Calculations on NbCl₅/C54-TiSi₂(001), clean surface (intact molecule, surface coverage 0.64 nm^-2) with r2SCAN+rVV10 (remark: the thin slab distorts; the surface is metastable, as it has a lower form) yield a shortest bond from adsorbate Nb to surface Ti of 3.14 Å, a shortest bond from adsorbate Cl to surface Ti of 2.37 Å, a shortest bond from adsorbate Nb to surface Si of 2.55 Å and a maximum adsorption-induced Nb–Cl bond length change of 0.386 Å.